First-principles data

r²SCAN predicts that CaGdAlO4 (I4mm, #107) has an electron effective mass of 0.90 m_0.
r²SCAN gives Ra3CaAm2O9 (P-3m1) an electron effective mass of 25.00 m_0.
r²SCAN gives Rb3BiSb2O6 (P-3m1, #164) an electron effective mass of 0.45 m_0.
r2SCAN+U gives Al2CrO5 (Cmcm, #63) an electron effective mass of 9.20 m_0.
r2SCAN+rVV10 predicts that Na4PbSi2Te6 (C2, #5) has an electron effective mass of 0.48 m_0.
r²SCAN gives Cu5ScS4 (Immm, #71) an electron effective mass of 0.83 m_0.
r2SCAN+U gives Li4CrSiO6 (C2) an electron effective mass of 7.10 m_0.
r2SCAN+rVV10 gives SrBi5O9 (P1) an electron effective mass of 12.00 m_0.